Simulation summary

We ran r2SCAN+rVV10 on C₃₂H₂₈CuN₄O₈ in P1̄ and found that its electron effective mass is 4.80 m_e.

When SiSeS in Ima2 is calculated with r2SCAN+rVV10, the electron effective mass is 0.88 m_e.

When RbH5 in C2/m is calculated with r2SCAN, the electron effective mass is 0.51 m_e.

When C14H20O2 in P-1 is calculated with r2SCAN+rVV10, the electron effective mass is 5.30 m_e.

When LaTaON₂ in Fmmm is calculated with r2SCAN, the electron effective mass is 0.39 m_e.

We ran r2SCAN+rVV10 on Cs₃Sn₂I₂Cl₅ in I4/mmm and found that its electron effective mass is 0.37 m_e.

When Sr₂SiSe₄ in Pnma is calculated with r2SCAN+rVV10, the electron effective mass is 0.95 m_e.

We ran r2SCAN+U+rVV10 on TlSrMnCl₅ in C2/c and found that its electron effective mass is 1.70 m_e.

When Cs₂TiI₅Br in I4mm is calculated with r2SCAN+rVV10, the electron effective mass is 2.00 m_e.

When BiCuSCl₂ in Cmcm is calculated with r2SCAN, the electron effective mass is 0.44 m_e.

We ran r2SCAN on Na₂MnIr₂S₆ in C2/m and found that its electron effective mass is 2.60 m_e.

When C₁₃H₉CdNO₄ in C2/c is calculated with r2SCAN+rVV10, the electron effective mass is 13.00 m_e.

When delafossite CuFeO2 in R-3m is calculated with r2SCAN+U, the electron effective mass is 1.80 m_e.

When Na₂CaFeO₄ in I4̄ is calculated with r2SCAN+U, the electron effective mass is 4.90 m_e.

We ran r2SCAN+U+rVV10 on Rb3Mn2GeBr9 in P-3m1 and found that its electron effective mass is 0.38 m_e.

When Tl₂BaThSe₄ in P2/m is calculated with r2SCAN+rVV10, the electron effective mass is 0.96 m_e.